DFT results

Au3AgZn4(11-20) in R-3m, No. 166, 6.6 Å thick by HSE06 -> calculated energy gap 0.0 eV